First-principles data

Within mBEEF, Mg2 O6 W1 Y1 (R3) (remark: doubtful: it includes the strain energy of another functional's geometry) is found to have a formation energy of -2.86 eV/atom.

Within DFT-HSE06, Na3InCl6 (R3) (at 1 GPa) is found to have a calculated smallest direct gap of 5.226 eV.

Within r2SCAN+D3(BJ), C16H2Br2F10N4 (P-1) (at 2 GPa) is found to have a hole mass (harmonic mean over directions) of 2.156 m_e.

Ge1 O4 Ti1 (I-4) (on the lattice of SiGeO4) was studied in G0W0+BSE, where its binding energy of the lowest direct exciton equals 1.842 eV, its energy of the lowest bright exciton equals 6.183 eV, its onset of strong absorption (10 per μm) equals 6.339 eV, its reflectance at 589 nm equals 7.593 % and its refractive index at 589 nm equals 1.761.

Within DFT-HSE06, Ba2 Br1 I1 N6 (Pm) is found to have a calculated band gap of 4.58 eV.

Ag3 Cd1 (P63/mmc) (+1.5% biaxial strain in the (0001) plane) was studied in DFT-r2SCAN, where its strain normal to the (0001) plane equals -1.532 %.

Sc5Sb4Se (I4/m) (+0.75% uniaxial strain along [100]) was studied in DFT (LDA), where its density of states within about 0.2 eV of the Fermi level equals 0.294 states/eV per atom.

Cu3 Ni1 Rh1 (Imm2) (on the lattice of CoNiCu3) was studied in DFT-HSE06, where its calculated band gap equals 0.00 eV.

Ba1 Cl3 Rb1 (R-3) was studied in mBEEF (remark: doubtful: it includes the strain energy of another functional's geometry), where its formation energy equals -2.64 eV/atom.

MgCdSn2O4 (Cmmm) was studied in DFT-r2SCAN, where its density equals 6.471 g/cm³, its mean distance to the nearest neighbour equals 2.270 Å, its lattice constant a equals 6.700 Å, its lattice constant b equals 9.908 Å, its lattice constant c equals 3.387 Å and its mean distance from the Sn site to its 6 nearest neighbours equals 2.438 Å.

Within SevenNet-l3i5 (machine-learned potential), Ag6 Au2 Mn1 (P-1) (+1% uniaxial strain along [100]) is found to have an energy relative to the unstrained cell of 0.173 meV/atom and a uniaxial stress, positive in tension of 0.317 GPa.

Within PET-OMat-S (machine-learned potential), V3Co2Ga3 (P-62m) is found to have an elastic constant C44 of 89.05 GPa, a Poisson's ratio (Hill average) of 0.299, a longitudinal speed of sound in a polycrystal of 5.931 km/s, a transverse speed of sound in a polycrystal of 3.174 km/s and an elastic Debye temperature of 445.5 K.